According to ωB97M-V//r²SCAN+rVV10, WF6 adsorbed on a full inhibitor layer of (dimethylamino)trimethylsilane (bound by SiMe3(NMe2) + H* → SiC3H9* + C2H7N; 2.8 per nm²), less one molecule per cell, on amorphous SiO2 with 4.1 OH per nm² (1.45 nm² cell) (remark: not checked against measurements; one patch of a glass that a learned potential made; the slab has a lower form) has a molecular adsorption energy (negative if bound) of -0.39 eV.